Calculated properties

- otherwise H-covered Si(001)-2×1, reaction GeH3SiH3(g) → GeH3* + SiH3* (dissociative adsorption) at the two atoms of one dimer (bare Si and bare Si), 2.36 nm² cell: rev-vdW-DF2//r2SCAN+rVV10 (remark: r2SCAN+rVV10 missed its lab check on barriers; a lower path may exist) transition-state energy above the adsorbed reactants 0.85 eV, transition-state energy relative to the separated reactants 0.29 eV, reverse barrier height 2.83 eV, overall barrier Eb (biggest climb from any state to a downstream state in the energy diagram) 0.85 eV
- the reaction CH3OH* → CH3O* + H* on Mo(110) precovered with 2.9 (CH3)3CN per nm², 1.75 nm² cell: rev-vdW-DF2 (remark: this method missed its lab check on clean surfaces' barriers; the clean surface's cell may differ in width) transition-state energy relative to that on the clean surface, both referenced to the gas phase 0.34 eV
- reaction MoH2Cp2* → MoH2(cyclo[CCHCHCHCH])(Cp)* + H* on Si-terminated tetragonal MoSi2(112) precovered with 19.4 Mo per nm², supercell area of 1.65 nm²: optB88-vdW//rev-vdW-DF2 (remark: the same calculation in rev-vdW-DF2 missed its lab check on clean surfaces' barriers; the clean surface's value is doubtful; it binds differently on the clean surface) transition-state energy relative to that on the clean surface, both referenced to the gas phase -3.64 eV
- the product complex of the gas-phase protolysis Co(EtCp)2 + CH3OH → Co(CH3O)(EtCp) + EtCpH, doublet; EtCpH: 1-ethylcyclopentadiene: r2SCAN-D4//ωB97X-D3(BJ) (remark: not checked against measurements) enthalpy change from the free reactants at 298 K 27.9 kJ/mol
- H2O2 on the (111) surface of rhodium precovered with 9.9 CO species per nm², supercell area of 1.01 nm²: RPBE//rev-vdW-DF2 (remark: the same calculation in rev-vdW-DF2 missed its lab check on clean surfaces) adsorption energy (negative values indicate binding) 0.35 eV
- BN (space group F-43m), silicon replacing boron paired with oxygen replacing nitrogen, charge 0, Cs symmetry, atom: the defect's O, with 2 B and 1 Si as neighbours: PBEsol at r2SCAN's lattice Einstein frequency along the stiffest axis (all other atoms fixed) 854 cm⁻¹
- (CH3)3CNH2* → CH3C(CH2)(CH3)NH2* + H* on Ru(0001) precovered with 5.9 CH3/nm², supercell area of 1.02 nm²: harmonic transition-state theory on RPBE//rev-vdW-DF2 (remark: may be too fast, as any rise to the separated fragments isn't counted; the reactant is unbound in this method, so this means little) log10(kf/s⁻¹) at 200 °C 3.4, log10(kf/s⁻¹) at 300 °C 5.0, log10(kf/s⁻¹) at 400 °C 6.1
- α-quartz SiO2 (space group P3221), B on Si's site next to S on O's site, in its lowest form at each charge: DFT-HSE06 (remark: not checked against measurements) defect relaxation volume for q = 0 13.4 Å^3
- WSi2 (space group I4/mmm), S migration by the interstitial mechanism: DFT-r2SCAN (remark: not checked against measurements) migration energy Em within the (001) plane excluding ZPE 1.04 eV, zero-point-corrected activation energy for migration in the (001) plane 1.02 eV
- antiferrodistortive SrTiO3, rhenium replacing titanium, N↑ − N↓ equivalent to 1 μB at q = +2 and 2 μB at q = +1: HSE06 + one-dimensional multiphonon theory (remark: the carrier changes its orbital on the way; depends on the cell's size; may include a distortion of the host itself; from an extrapolated curve; such values missed their lab check badly, and real capture can be far faster) direct non-radiative multiphonon capture cross-section for holes at 150 K, defect initially in charge state +1 6.9e-21 cm², direct non-radiative multiphonon capture cross-section for holes at 450 K, defect initially in charge state +1 5.5e-20 cm², nonradiative hole capture coefficient at room temperature, direct multiphonon emission, for a centre initially in charge state +1 1.1e-13 cm³/s, thermal activation energy of σp near 300 K, hole capture by the defect in charge state +1 0.06 eV
- GaN, beryllium interstitial defect paired with arsenic replacing nitrogen, charge +2, Cs symmetry, local vibrational mode: the 7th highest of 7, mostly of atoms other than the defect's Be, in a phonon gap: DFT-r2SCAN (remark: its lab check passed, but had no case like this) vibrational frequency in the harmonic approximation 363 cm⁻¹
- NbAl3 (space group I4/mmm), nickel diffusion via vacancies, substituting for Al, as a complex with a vacant Al site: DFT-r2SCAN Bader charge of Ni in the lowest-energy configuration -1.28 e, local magnetic moment on Ni in the most stable configuration 0 μB, ground-state relaxation volume -5.8 Å^3, minimum Ni-Al distance in the ground state 2.60 angstrom, minimum Ni-Nb distance in the ground state 2.89 angstrom
- CrO2Cl2 + SiH3 → CrO2Cl + SiH3Cl (abstraction, gas phase): transition-state theory with Eckart tunneling on CCSD(T)//ωB97X-D3(BJ) (remark: not checked against measurements; overstated, as the saddle lies below the reactants; its basis overbinds saddles with such heavy atoms, so the barrier is probably too low) log10 rate constant (cm3 molecule-1 s-1, 100 °C, high-P limit) -14.5, log10 rate constant (cm3 molecule-1 s-1, 200 °C, high-P limit) -14.2, log10 rate constant (cm3 molecule-1 s-1, 300 °C, high-P limit) -13.9, log10 rate constant (cm3 molecule-1 s-1, 400 °C, high-P limit) -13.7
- otherwise H-passivated Ge(001)-2×1 surface, reaction H* + Br* → HBr(g) (recombinative desorption) at the two atoms of one dimer (Ge-H and Sn-Br), 2.56 nm² supercell: HSE06-D3(BJ)//r2SCAN+rVV10 with a ωB97M-V cluster correction (remark: r2SCAN+rVV10 missed its lab check on barriers; no saddle was found) ΔE‡ 2.24 eV
- amorphous phase of In-Ga-Zn-O with 1:3:6 cation stoichiometry, O atom (bonded to 2 Ga and 1 Zn; 1.67 Å from the defect) at an O vacancy holding one H (charge -1; as H on metal; the missing O was bonded to 2 Ga and 1 Zn; nearest metals Ga at 1.7 Å, Zn at 1.9 Å, Ga at 2.5 Å, Zn at 3.2 Å and Ga at 3.3 Å): DFT-r2SCAN (remark: such values missed their lab check; a learned potential made the glass; it may ionize in a larger cell; metals trap two of the electrons, and in HSE06 such forms are almost never as stable as charge +1) C_Q (e²qQ/h) of ¹⁷O 3.32 MHz, EFG asymmetry parameter η 0.73
- thermal atomic layer deposition of TiSi2 on the Si-terminated (021) surface of C49-phase TiSi2 (lattice parameters a < c < b) using Ti(CH3)Cl3 followed by SiH4, doses: 10 Pa for 2 s then 100 Pa for 10 s, with 5 s purges: a mean-field microkinetic model on rev-vdW-DF2 (worse than guessing on published processes) (remark: this model missed its lab check; the model has no sink for the precursor's carbon, so any that stays limits growth; no growth of TiSi2, with solid C favoured; that may be false, as this functional puts deposition too far uphill) net GPC (Si, 100 °C) 0.00 atoms/nm², net GPC (Ti, 100 °C) 0.00 atoms/nm², net GPC (Si, 200 °C) 0.00 atoms/nm², net GPC (Ti, 200 °C) 0.00 atoms/nm²